With PBEsol, we obtain for MoCuAl (Fmmm, No. 69) a lowest zone-center optical phonon frequency (negative if imaginary) of 113.4 cm-1.
Calculations on 1T-silicon ditelluride (P-3m1, No. 164) (+2% axial strain in the [11-20] direction) with BEEF-vdW yield a near-Fermi-level density of states (DOS, window half-width ≈ 0.2 eV) of 0.453 states/eV per atom, a ⟨vF⟩ of 5.032 10⁵ m/s, a strain energy of 1.189 meV/atom and a uniaxial normal stress (compression negative) of 0.615 GPa.
Calculations on AlTaW4 (Cmmm) with PBEsol yield a Debye temperature derived from elastic moduli of 293.0 K.
Calculations on CaPbSSe (R3m, No. 160) with LDA (remark: doubtful: it includes the strain energy of another functional's geometry) yield a formation energy from the elements of -1.37 eV per atom.
Calculations on Na3TeF (Pm-3m, No. 221) with PBEsol yield a lowest zone-center optical phonon frequency (negative if imaginary) of 107.8 cm-1, a mean clamped-ion dielectric constant of 4.155, a directionally averaged long-wavelength refractive index of 2.038 and a double refraction (ne − no) of 0.000.
With r2SCAN, we obtain for BaPd2As2 (P4/mmm, No. 123) a ρλ along the c-axis of 34.16 10⁻¹⁶ Ω m².
Calculations on Ti10PbSi (C2/m, No. 12) with HSE12s yield a near-Fermi-level density of states (DOS, window half-width ≈ 0.4 eV) of 0.756 states/eV per atom.
Calculations on InAl2P3 (I-4m2, No. 119) (at a pressure of 6 GPa) with r2SCAN (remark: without LO-TO splitting) yield a highest optical phonon frequency at Γ of 467 cm-1.